Computed values

alpha-ThSi2-type LaGe<sub>2</sub> / DFT-LDA / density of states within about 0.2 eV of the Fermi energy: 0.401 states/eV per atom
V-Ag compound VAg<sub>3</sub> (Pm-3m), fixed VPd<sub>3</sub> cell / r2SCAN meta-GGA / density of states within about 0.2 eV of the Fermi energy: 0.466 states/eV per atom / average v<sub>F</sub>: 4.170 10⁵ m/s / spin polarisation of the electronic states near the Fermi level: 8.76 % / maximum local spin moment: 2.814 Bohr magnetons
Ru<sub>2</sub>Si (ruthenium silicide) (Fm-3m), under 8 GPa / HSE06 hybrid DFT / density of states within about 0.2 eV of the Fermi energy: 0.780 states/eV per atom / average v<sub>F</sub>: 6.280 10⁵ m/s
Hf<sub>3</sub>Te (hafnium telluride) (Pm-3n) / DFT-LDA / density of states within about 0.2 eV of the Fermi energy: 1.142 states/eV per atom